DFT results

Compound & Space group & Theory & Magnetization M [μ_B/atom] \\
\hline
Co$_{3}$Ge & Fm-3m, no. 225 & r2SCAN & 1.11 \\